Computed values

Task: estimate the HSE06 result for substitutional N on an O site near the amorphous HfO₂/amorphous InGa₃Zn₂O₈ interface (mixed Ga/Hf coordination (2 Ga, 1 Hf), 1.5 Å inside a-InGa₃Zn₂O₈ from interface 1) (remark: one site in one model; the glass itself may hold the carrier; includes a wider rearrangement of the stack; not converged with the cell's size; its depth differs with its charge; this method missed its lab check; includes rebonding).
Answer: optical (vertical) transition level ε_opt(+5→+4) with respect to the valence band maximum of amorphous InGa₃Zn₂O₈ 3.84 eV, energy gained by relaxing the defect in charge state +4 from the geometry of charge state +5 1.36 eV and mass-weighted displacement ΔQ between charge states +5 and +4 7.0 amu^½ Å